First-principles data

gaseous TaCl(NMe2), name: chloro(dimethylamido)tantalum
functional: r2SCAN-D4//ωB97X-D3(BJ)
remark: not checked against measurements; a ground state's spin is unsure
vertical ionization energy: 6.67 eV
adiabatic ionization energy: 6.50 eV
vertical electron affinity: 0.41 eV
adiabatic electron affinity: 0.45 eV
anion vertical detachment energy: 0.79 eV

M-phase (P21/c) ZrO₂ (100) film with 5 layers of metal ions and vacuum on both sides, bare surfaces
functional: HSE06 on r2SCAN+rVV10 geometries
remark: not checked against measurements
surface energy (mean of both faces): 1.85 J/m2
energy relative to the bulk monoclinic (P21/c) phase: 639.3 meV per cation
magnitude of the difference between its faces' vacuum levels: 0.30 eV

gaseous Ca(O2CH)2, name: bis(formato)calcium
functional: ωB97X-D3(BJ)
Hirshfeld charge on the Ca atom: 0.89 e
Hirshfeld charge on each formato ligand: -0.45 e

LaPd2Si2 (I4/mmm), (111) top surface, current in that plane and perpendicular to [1-10], single crystal with fully diffuse surfaces
functional: r2SCAN + a Boltzmann size-effect model
remark: not checked against measurements; its bulk resistivity comes from a calculation that missed its lab check
square-wire resistivity at 295 K (5 nm wide): 26.1 μΩ cm
square-wire resistivity at 295 K (10 nm wide): 18.7 μΩ cm
square-wire resistivity at 295 K (20 nm wide): 15.1 μΩ cm

nitrided Si(001)/SiO₂ stack, Si atom (bonded to 1 H at 1.46 Å and 3 O at 1.63 Å; 5.8 Å into the amorphous SiO2 from the interface) in a stack
functional: r2SCAN ΔSCF on HSE06 geometries
remark: atoms' shifts narrowly missed their lab check; one small model of the interface; the frozen core made Si's shifts 12% too large in test molecules; includes this model's interface dipole
core-level Si 2p binding-energy shift (relative to the mean line inside the Si): 3.57 eV

the gas-phase dissociative ionization e⁻ + MgEt(NH2) → MgEt + NH2⁺ + 2 e⁻
functional: PBE0-D3(BJ)//ωB97X-D3(BJ)
remark: not checked against measurements
thermochemical threshold energy at 0 K: 14.44 eV

gas-phase reaction BH2(NH2) → BH2 + NH2
functional: a collision-limit estimate on CCSD(T)//PBE0-D3(BJ)
remark: not checked against measurements
log10 of an upper bound on the high-pressure rate constant in s⁻¹ (200 °C): -46.0
log10 of an upper bound on the high-pressure rate constant in s⁻¹ (300 °C): -34.8
log10 of an upper bound on the high-pressure rate constant in s⁻¹ (400 °C): -26.8

polar orthorhombic (Pca21) Hf0.5Zr0.5O2 with Ba on 3.12% of the cation sites and compensating vacancies on 1.56% of the O sites, (111) film at -3% biaxial strain, one quasi-random Zr16Hf15BaO63 cell
functional: LDA
remark: not checked against measurements
mean static permittivity (at fixed strain): 22.4
static permittivity normal to the film (at fixed strain): 23.8
mean optical permittivity: 5.35
static permittivity along the long axis a (at fixed strain): 19.1
static permittivity along b (at fixed strain): 22.4
static permittivity along the polar axis c (at fixed strain): 25.7

Nb(110) with 0.8×10¹⁴ cm⁻² Cl adsorbed on the terrace, etch step *NbCl + *Cl → NbCl2(g) (the Nb is an adatom, and takes Cl from the terrace), surface area of 1.23 nm² per cell
functional: transition-state theory on r2SCAN+rVV10
remark: not checked against measurements; the products lie above the transition state
log10 of the rate constant of crossing the barrier in s⁻¹ (25 °C): 4.4
log10 of the rate constant of crossing the barrier in s⁻¹ (250 °C): 8.0
log10 of the rate constant of crossing the barrier in s⁻¹ (600 °C): 9.9

one Re atom on free-standing monolayer 1T-PtSe2 with one Se vacancy in the upper face
functional: r2SCAN+rVV10
remark: this method missed its lab check; a second code binds it more weakly
energy relative to the free atom (at the transition state for passing through): -3.52 eV

gallium arsenide (GaAs) (No. 216), ordered alloy with C on 1 of 8 Ga sites, neutral Ga₇CAs₈ supercell, space group F-43m, uniaxial tension along [111], all other stress components relaxed
functional: r2SCAN
remark: not checked against measurements; the structure may change to another form before the highest stress; the functionals may not fail in the same way; run without spin, though a magnetic state lies lower at the highest stress; earlier instabilities weren't tested
ideal tensile strength (first peak of the true stress): 10.2 GPa
engineering tensile strain at the peak stress: 20 %
change in the ideal tensile strength from the pure host's: -22.7 %

(Zn, Zr)-codoped w-AlN with Zn on 16.7% and Zr on 16.7% of cation sites, (0001) epitaxial film, +1% biaxial strain, alloy modeled by one Al₃₂Zn₈Zr₈N₄₈ SQS
functional: r2SCAN+rVV10
mean Bader charge of Al: 2.49 e
mean Bader charge of Zn: 1.09 e
mean Bader charge of Zr: 2.30 e
mean Bader charge of N: -2.23 e

anatase TiO2 with 1 La for Ti and 1 interstitial Li in 8 formula units, lowest arrangement found, stress-free
functional: LDA
remark: the same calculation in r2SCAN+rVV10 missed its lab check; the rutile cell is partly reconstructed; these methods wrongly put other TiO2 phases below rutile
energy relative to the rutile phase: -57.8 meV per formula unit

intermetallic Ta₃Be₂ (No. 127)
functional: LAK
remark: not checked against measurements
Fermi surface area summed over both spins: 32.3 Å⁻²
mean Fermi velocity: 4.72 ×10⁵ m/s
density of states at the Fermi level: 0.650 states/(eV atom)

β-Ga₂O₃, tellurium on the oxygen site (Te_{O}), O site, CN = 3 (Ga), d_avg = 1.91 Å, M = 1 μB (q = +3), 0 μB (q = +2)
functional: DD-r2SCAN
remark: one charge is never the lowest (negative U); such barriers missed their lab check, and real ones can be far lower
classical capture barrier from the configuration-coordinate curves (electron capture at charge +3): 1.27 eV
Marcus capture barrier (electron capture at charge +3): 1.07 eV

HfCl₄ adsorbed at the hydroxylated (111) facet of bixbyite-structured Y₂O₃ bearing 3.1 bridging OH groups per nm², coverage 0.52 per nm², reacted: split into HfCl3 (on O and Y) and Cl (on Y), 1 Hf-Cl bond opened
functional: rev-vdW-DF2//r2SCAN+rVV10
remark: not checked against measurements; other products may be lower
reactive adsorption energy from the gas (negative if exothermic): -4.74 eV

clean ruthenium (0001) versus OH-terminated amorphous SiO₂ (4.1 OH/nm²), initial uptake of pentakis(dimethylamido)tantalum after the inhibitor acetylacetone (enol) (100 Pa; a full layer wherever it stays), precursor pressure at the surface 10 Pa
functional: transition-state theory on r2SCAN+rVV10 (no better than guessing on published processes)
remark: this method missed its lab check on sticking probabilities; first steps on ideal surfaces, not a film's selectivity; one patch of a glass that a learned potential made; the slab has a lower form; this approach missed its lab check on selectivity; uptake on Ru(0001) is rough
log10 of the uptake rate on Ru(0001) over that on SiO2 (150 °C): -9.8
log10 of the uptake rate on Ru(0001) over that on SiO2 (250 °C): -9.9
log10 of the uptake rate on Ru(0001) over that on SiO2 (350 °C): -10.0

yttrium-doped Hf₀.₅Zr₀.₅O₂ in the polar Pca2_1 phase, Y on 12.5% of cation sites with compensating V_O on 3.12% of O sites, stress-free, one Hf₁₄Zr₁₄Y₄O₆₂ SQS, monodomain, 1 = long axis, 3 = polarization direction with fluorite as the nonpolar reference
functional: PBEsol
remark: not checked against measurements
elastic constant C44: 68 GPa
elastic constant C55: 57 GPa
elastic constant C66: 93 GPa

4H-SiC, arsenic-vacancy pair (As_{Si}–Va_{C}), hh configuration (C at an h site, Si at an h site), magnetic moment 0 μB in charge state +1 and 1 μB in charge state 0
functional: r2SCAN
remark: this method missed its lab check
transition level above valence band (+1/0): 1.63 eV
transition level below conduction band (+1/0): 0.98 eV

a-Al₂O₃ slab with 7.2 surface OH per nm², reaction O-H* + MoOF4 → O-MoOF3* + HF at a full inhibitor layer of (dimethylamino)trimethylsilane (bound by SiMe3(NMe2) + H* → SiC3H9* + C2H7N; 2.7 per nm²), lateral cell area 1.11 nm², under 10 Pa of gas
functional: transition-state theory on HSE06-D3(BJ)//r2SCAN+rVV10
remark: not checked against measurements; one patch of a glass that a learned potential made; the slab has a lower form; with estimated vibrations
Arrhenius activation energy of the reaction from the adsorbed state (400 °C): 1.10 eV
log10 of the rate constant of the reaction from the adsorbed state in s⁻¹ (400 °C): 5.0
log10 of the reverse rate constant in s⁻¹ (400 °C): 8.2
log10 of the reaction probability per collision (400 °C): -7.1

monoclinic HfO₂, tungsten on the hafnium site (W_{Hf}), charge -1, spin 3/2, about C1 symmetry, nucleus: Hf with 7 O at 2.02 to 2.26 Å, 3.35 Å from the atom with the most spin
functional: HSE06
remark: hardly checked against measurements for such a metal; the isotropic part lacks core polarization
principal ¹⁷⁷Hf hyperfine value (smallest in size): 4.99 MHz
principal ¹⁷⁷Hf hyperfine value (middle in size): 5.51 MHz
principal ¹⁷⁷Hf hyperfine value (largest in size): 5.81 MHz

CH₃CH(CH₃)CH(CH₃)CH₃* on Ru(10-15)
functional: detailed balance with unit sticking on optB88-vdW//rev-vdW-DF2
remark: the same calculation in rev-vdW-DF2 missed its lab check on binding energies
log10 of the desorption rate constant in s⁻¹ (200 °C): 6.6
log10 of the desorption rate constant in s⁻¹ (300 °C): 8.3
log10 of the desorption rate constant in s⁻¹ (400 °C): 9.5

amorphous SiOCN (hydrogen content 11 at.%, cell composition Si₄₀O₄₀N₁₈C₁₀H₁₄), reaction Si-C + H2O → Si-OH + H-C of one molecule with one Si-C bond, at one 1.88 Å bond picked as typical, with the attacked Si bonded to 2 O, 1 N and 1 C, and the leaving C to 4 Si at angles of 105°, 111° and 122° to the bond, with the molecule beside it, before it reacts
functional: r2SCAN+rVV10
remark: the glass is a bond-switching model
Bader charge of the attacked Si: 3.06 e
Bader charge of the leaving C: -2.73 e
Bader charge of the molecule's O: -1.26 e
Bader charge of the transferred H: 0.64 e

diamond cubic Si (No. 227), substitutional cadmium atom (Cd_{Si}), charge +1, spin 3/2, about Td symmetry, nucleus: Si with 4 Si at 2.35 to 2.36 Å, 9.73 Å from the atom with the most spin, mean of 12 alike
functional: HSE06
remark: the isotropic part lacks core polarization
isotropic ²⁹Si hyperfine coupling a: -0.34 MHz
axial ²⁹Si hyperfine coupling b (A∥ = a + 2b): -0.47 MHz